compound, case, method, remark, reactant adsorption energy (negative if bound) [eV]
hydroxylated α-cristobalite SiO2(101) with 4.9 single silanols per nm², "reaction O-Sb(NMe2)2* + H2O → O-Sb(NMe2)(OH)* + HNMe2 (co-reactant's ligand exchange; following O-H* + Sb(NMe2)3 → O-Sb(NMe2)2* + HNMe2; the grafted Sb is bonded to one O of the surface), 1.63 nm² cell", rev-vdW-DF2//r2SCAN+rVV10, not checked against measurements, -0.63